compound, space group, case, functional, combined contribution of all manganese atoms to the net spin magnetisation [electrons], combined contribution of all oxygen atoms to the net spin magnetisation [electrons], combined contribution of all yttrium atoms to the net spin magnetisation [electrons]
cubic Y2O3, Ia-3, "Mn on Y's site, charge -1, spin 5/2, on the Y site with 6 O at a mean 2.28 Å, about S6 symmetry", HSE06 hybrid DFT, 4.72, 0.26, 0.02